Task: estimate the B2GP-PLYP-D3(BJ)//ωB97X-D3(BJ) result for the dissociation of WO2Br into WO2 and Br in the gas phase (remark: not checked against measurements).
Answer: bond dissociation energy at 0 K 4.30 eV

Q: What does B2GP-PLYP-D3(BJ)//ωB97X-D3(BJ) give for the dissociation of CCl2BrI into CCl2I and Br in the gas phase (remark: not checked against measurements)?
A: The bond dissociation energy at 0 K is 2.19 eV.

Task: estimate the ωB97M-V//ωB97X-D3(BJ) result for the gas-phase dissociation TaF4(NHtBu) → TaF4 + NHtBu (remark: not checked against measurements).
Answer: bond dissociation energy at 0 K 4.03 eV

Q: What does CCSD(T)//ωB97X-D3(BJ) give for the gas-phase dissociation SiCl3(NCO) → SiCl3 + NCO (remark: not checked against measurements)?
A: The bond dissociation energy at 0 K is 5.13 eV.

Task: estimate the r²SCAN-D4//ωB97X-D3(BJ) result for the gas-phase dissociation Mo(cod)(CO)2 → Mo(CO)2 + cod (cod: 1,5-cyclooctadiene) (remark: not checked against measurements; a ground state's spin is unsure).
Answer: bond dissociation energy at 0 K 2.96 eV

Q: What does PBE0-D3(BJ)//ωB97X-D3(BJ) give for the dissociation of SiHFClBr into SiFClBr and H in the gas phase (remark: not checked against measurements)?
A: The bond dissociation energy at 0 K is 3.73 eV.

Q: What does r²SCAN-D4//ωB97X-D3(BJ) give for the dissociation of GaBr2 into GaBr and Br in the gas phase (remark: not checked against measurements)?
A: The bond dissociation energy at 0 K is 1.80 eV.

Q: What does r²SCAN-D4//ωB97X-D3(BJ) give for the gas-phase dissociation tBuCOOH → CH3C(CH2)(CH3)C(O)OH + H (parent molecule: pivalic acid) (remark: not checked against measurements)?
A: The bond dissociation energy at 0 K is 4.10 eV.

Q: What does PBE0-D3(BJ)//ωB97X-D3(BJ) give for the reaction Mo(PH3)(g) → Mo(g) + PH3(g) (remark: not checked against measurements; a species has a lower, rearranged form)?
A: The bond dissociation energy at 0 K is 0.22 eV.

Q: What does PBE0-D3(BJ)//ωB97X-D3(BJ) give for the gas-phase dissociation BCl2(NHMe) → BCl(NHMe) + Cl (remark: not checked against measurements)?
A: The bond dissociation energy at 0 K is 5.11 eV.

Q: What does B2GP-PLYP-D3(BJ)//ωB97X-D3(BJ) give for the dissociation of NiI(NH2) into Ni(NH2) and I in the gas phase (remark: not checked against measurements; spin-contaminated; an electronic state is unsure)?
A: The bond dissociation energy at 0 K is 3.46 eV.

Q: What does PBE0-D3(BJ)//ωB97X-D3(BJ) give for the gas-phase dissociation ScCl2(NHMe) → ScCl2 + NHMe (remark: not checked against measurements)?
A: The bond dissociation energy at 0 K is 4.09 eV.

Task: estimate the PBE0-D3(BJ)//ωB97X-D3(BJ) result for the gas-phase dissociation HfCp(OH) → Hf(OH) + Cp (remark: not checked against measurements).
Answer: bond dissociation energy at 0 K 4.32 eV

Q: What does CCSD(T)//ωB97X-D3(BJ) give for the gas-phase atomization of TeS to Te + S (remark: not checked against measurements)?
A: The bond dissociation energy at 0 K is 3.13 eV.

Task: estimate the PBE0-D3(BJ)//ωB97X-D3(BJ) result for the dissociation of RuClBr3 into RuBr3 and Cl in the gas phase (remark: not checked against measurements).
Answer: bond dissociation energy at 0 K 2.52 eV

Task: estimate the r²SCAN-D4//ωB97X-D3(BJ) result for the gas-phase dissociation Ga(SiMe3)Cl2 → GaCl2 + SiMe3 (remark: not checked against measurements).
Answer: bond dissociation energy at 0 K 2.96 eV

Task: estimate the r²SCAN-D4//ωB97X-D3(BJ) result for the dissociation of GeF(OH)2 into Ge(OH)2 and F in the gas phase (remark: not checked against measurements).
Answer: bond dissociation energy at 0 K 3.30 eV

Q: What does CCSD(T)//ωB97X-D3(BJ) give for the dissociation of BH2(AsH3) into BH(AsH3) and H in the gas phase (remark: not checked against measurements; a ground state's spin is unsure; a species has a lower, rearranged form; the neutral has a lower form)?
A: The bond dissociation energy at 0 K is 4.25 eV.

Q: What does r²SCAN-D4//ωB97X-D3(BJ) give for the gas-phase dissociation Co(CO)(NO)(OH2) → Co(CO)(NO) + H2O (remark: not checked against measurements)?
A: The bond dissociation energy at 0 K is 0.89 eV.

Q: What does B2GP-PLYP-D3(BJ)//ωB97X-D3(BJ) give for the gas-phase dissociation tBu-amd → CH3CNC(CH3)3 + NtBu (parent molecule: the neutral radical of the N,N'-di-tert-butylacetamidinato ligand) (remark: not checked against measurements)?
A: The bond dissociation energy at 0 K is 2.96 eV.

Q: What does ωB97M-V//ωB97X-D3(BJ) give for the gas-phase dissociation SiH3(tBu) → SiH3 + tBu (remark: not checked against measurements)?
A: The bond dissociation energy at 0 K is 3.38 eV.

Q: What does r²SCAN-D4//ωB97X-D3(BJ) give for the dissociation of FeH(CO)2 into Fe(CO)2 and H in the gas phase (remark: not checked against measurements; the double hybrid and the other functionals disagree; a ground state's spin is unsure)?
A: The bond dissociation energy at 0 K is 2.53 eV.

Task: estimate the B2GP-PLYP-D3(BJ)//ωB97X-D3(BJ) result for the gas-phase dissociation HfCpCl2 → HfCpCl + Cl (remark: not checked against measurements; a ground state's spin is unsure).
Answer: bond dissociation energy at 0 K 5.29 eV

Task: estimate the r²SCAN-D4//ωB97X-D3(BJ) result for the gas-phase dissociation InMe2(nPr) → InMe2 + nPr (remark: not checked against measurements).
Answer: bond dissociation energy at 0 K 2.22 eV